Simulation summary

When a two-dimensional (2D) nanosheet of monoclinic Sn3S2Se4 (Cm) (2 layers) is calculated with LDA, the calculated direct band gap is 0.686 eV.
We ran r²SCAN on the orthorhombic Sr2PdO3 (1 0 0) surface (Immm) (3.6 Å film) and found that its calculated direct band gap is 0.913 eV.
We ran PBE+D3(BJ) on a two-dimensional (2D) nanosheet of 1T-HfS2 (1 layer) and found that its calculated direct band gap is 2.073 eV.
We ran HSE06@PBE on GeSiO4 (P21/c) and found that its calculated direct band gap is 4.958 eV.
We ran PBE on the tetragonal ZrOS (1 0 0) surface (P4/nmm) (7.2 Å film) and found that its calculated direct band gap is 1.868 eV.
Experimentally, bulk SiC (cubic, F-43m) has a smallest direct gap of 6.0 eV (300 K). We ran PBEsol on the (110) surface of 3C-SiC (F-43m) (9.3 Å film, hydrogen-capped) and found that its calculated direct band gap is 1.901 eV.
When a two-dimensional (2D) nanosheet of monoclinic NbOI2 (C2) (1 layer) is calculated with HSE06@PBE, the calculated direct band gap is 1.920 eV.
In the lab, bulk AlP (zincblende, F-43m) shows a smallest direct gap of 3.62 eV (300 K, excitonic gap, photoluminescence). We ran r²SCAN on the zinc-blende AlP (1 1 0) surface (5.8 Å film) and found that its calculated direct band gap is 0.835 eV.